Compound; Case; Functional; Length of the breaking Ir–Cl bond [Å]; MBO(Ir–Cl) for the breaking bond; Length of the breaking H–N bond [Å]; MBO(H–N) for the breaking bond; Length of the forming Ir–N bond [Å]; Ir–N Mayer bond order (forming bond)
gas-phase protonolysis TS for IrCl3 + (CH3)3CNH2 → Ir((CH3)3CNH)Cl2 + HCl; singlet pathway; ωB97X-D3(BJ); 2.43; 0.43; 1.99; 0.08; 1.95; 1.00